Task: estimate the MACE-MPA-0 (machine-learned potential) result for Nb2Pd3 [#71].
Answer: E_f -0.36 eV atom⁻¹

Q: What does PBEsol give for Y2Sc2Ge2N [#139]?
A: The volume is 19.4 Å^3/atom.

Task: estimate the MACE-MPA-0 (machine-learned potential) result for Ru2Co3Ag [#123].
Answer: lowest optical-branch frequency at the BZ center (negative for an imaginary mode) 78.14 cm^-1

Task: estimate the MACE-MPA-0+D3(BJ) (machine-learned potential) result for Hf2TiGeC4 [#156] (remark: doubtful: it relaxed to a cell whose proportions differ from the given one's by over 8%).
Answer: K0 130 GPa

Q: What does PBEsol give for TaRhCoMn [#119]?
A: The longitudinal sound speed in the polycrystalline material is 5.321 km s⁻¹, the transverse wave speed cT in a polycrystalline solid is 2.840 km s⁻¹ and the elastic-constant Debye temperature TD is 401.4 K.

Task: estimate the HSE06 result for Mg5ZnS2Te4 [#156].
Answer: electron effective mass m* 0.22 m_e

Q: What does HSE06 give for Nb2AsP [Pc] (+1.8% shear strain between [100] and [010])?
A: The calculated band gap Eg is 0.00 eV.

Task: estimate the EAM (force field) result for TaPt8 [I4/mmm].
Answer: C44 67.44 GPa, VRH Poisson's ratio 0.413, longitudinal sound speed in the polycrystalline material 3.838 km s⁻¹, transverse wave speed cT in a polycrystalline solid 1.479 km s⁻¹ and elastic-constant Debye temperature TD 200.9 K